Simulation summary

r2SCAN+rVV10 predicts that tetragonal cesium gadolinium telluride CsGdTe₄ in P4/nbm, tetragonal has a gap slope with pressure of -26.2 meV/GPa, a theoretical gap slope with log volume of 0.77 eV, a theoretical least direct gap slope with log volume of 1.55 eV, a log moment slope with log volume of 0.01 and a hydrostatic bulk modulus of 29.2 GPa.

r²SCAN gives monoclinic lanthanum indium gallium oxide La₂InGaO₆ in P2₁/c, monoclinic a gap slope with pressure of 58.4 meV/GPa, a theoretical gap slope with log volume of -9.84 eV, a theoretical least direct gap slope with log volume of -8.80 eV and a hydrostatic bulk modulus of 168 GPa.

r2SCAN+U gives Cu2Ti3Sb(PO4)6 in R3 a gap slope with pressure of -7.0 meV/GPa, a theoretical gap slope with log volume of 0.82 eV, a theoretical least direct gap slope with log volume of 0.25 eV and a hydrostatic bulk modulus of 117 GPa.

r²SCAN gives orthorhombic potassium palladium sulfide K₂PdS₂ in Immm, orthorhombic a gap slope with pressure of 23.2 meV/GPa, a theoretical gap slope with log volume of -0.85 eV, a theoretical least direct gap slope with log volume of -1.07 eV and a hydrostatic bulk modulus of 36.4 GPa.

r²SCAN predicts that Zn3TeO6 in C2/c has a gap slope with pressure of 31.5 meV/GPa, a theoretical gap slope with log volume of -4.78 eV, a theoretical least direct gap slope with log volume of -4.34 eV and a hydrostatic bulk modulus of 152 GPa.

r²SCAN predicts that orthorhombic lutetium copper sulfide LuCuS₂ in Pnma, orthorhombic has a gap slope with pressure of -24.5 meV/GPa, a theoretical gap slope with log volume of 1.96 eV, a theoretical least direct gap slope with log volume of 1.23 eV and a hydrostatic bulk modulus of 79.9 GPa.

r2SCAN+rVV10 predicts that CuIn5Te8 in C2 has a gap slope with pressure of 29.1 meV/GPa, a theoretical gap slope with log volume of -0.89 eV, a theoretical least direct gap slope with log volume of -0.89 eV and a hydrostatic bulk modulus of 30.5 GPa.

r2SCAN+rVV10 gives monoclinic C₃H₅AgOS₂ in P2₁/c, monoclinic a gap slope with pressure of -67.4 meV/GPa, a theoretical gap slope with log volume of 0.96 eV, a theoretical least direct gap slope with log volume of 1.00 eV and a hydrostatic bulk modulus of 14.3 GPa.

r2SCAN+U predicts that tetragonal iron rhodium niobium oxide FeRhNbO₆ in P4₂nm, tetragonal has a gap slope with pressure of -3.0 meV/GPa, a theoretical gap slope with log volume of 0.67 eV, a theoretical least direct gap slope with log volume of 0.68 eV, a log moment slope with log volume of 0.25 and a hydrostatic bulk modulus of 226 GPa.

r2SCAN+rVV10 predicts that orthorhombic strontium lanthanum copper telluride SrLaCuTe₃ in Cmcm, orthorhombic has a gap slope with pressure of -29.0 meV/GPa, a theoretical gap slope with log volume of 1.13 eV, a theoretical least direct gap slope with log volume of 0.40 eV and a hydrostatic bulk modulus of 39.0 GPa.

r2SCAN+rVV10 gives monoclinic rubidium yttrium bismuth sulfide Rb₂YBiS₄ in P2/m, monoclinic a gap slope with pressure of 25.9 meV/GPa, a theoretical gap slope with log volume of -1.20 eV, a theoretical least direct gap slope with log volume of -1.67 eV and a hydrostatic bulk modulus of 46.6 GPa.

r²SCAN predicts that tetragonal titanium platinum antimonide Ti₃Pt₄Sb₄ in I-42m, tetragonal has a gap slope with pressure of 4.6 meV/GPa, a theoretical gap slope with log volume of -0.61 eV, a theoretical least direct gap slope with log volume of -0.58 eV and a hydrostatic bulk modulus of 134 GPa.

r²SCAN predicts that monoclinic gallium tin fluoride GaSnF₅ in C2/c, monoclinic has a gap slope with pressure of 110 meV/GPa, a theoretical gap slope with log volume of -2.98 eV, a theoretical least direct gap slope with log volume of -2.93 eV and a hydrostatic bulk modulus of 27.2 GPa.

r2SCAN+rVV10 gives PbC12N4H10Br2 in P-1 a gap slope with pressure of -364 meV/GPa, a theoretical gap slope with log volume of 2.83 eV, a theoretical least direct gap slope with log volume of 3.37 eV and a hydrostatic bulk modulus of 7.8 GPa.

r2SCAN+U predicts that orthorhombic ZnNi₂TeO₆ in Pnnm, orthorhombic has a gap slope with pressure of 20.7 meV/GPa, a theoretical gap slope with log volume of -3.43 eV, a theoretical least direct gap slope with log volume of -3.89 eV, a log moment slope with log volume of 0.07 and a hydrostatic bulk modulus of 166 GPa.

r2SCAN+rVV10 gives orthorhombic Ba₄OS₃ in Pmm2, orthorhombic a gap slope with pressure of -52.0 meV/GPa, a theoretical gap slope with log volume of 2.42 eV, a theoretical least direct gap slope with log volume of 2.42 eV and a hydrostatic bulk modulus of 46.5 GPa.